Computed values

compound  symmetry  system  theory  remark  density of states within about 0.4 eV of the Fermi level [states/eV per atom]
Zr$_2$Ta$_3$Ir  P6$_3$/mmc  neutral Va$_\text{Zr}$ defect, 36-atom cell  r2SCAN+SOC  doubtful: the average over energy may be far from the value at the Fermi level itself, and can even change the other way  0.807